Computed values

HSE06 run on NbAgNi4 in #216 finished: highest phonon frequency at q = 0 for the cell used in the calculation = 399.1 cm⁻¹, ν (Hill average) = 0.325, vL (polycrystal) = 5.735 km s⁻¹, polycrystalline transverse sound velocity = 2.923 km s⁻¹, elastic Debye temperature θD = 421.4 K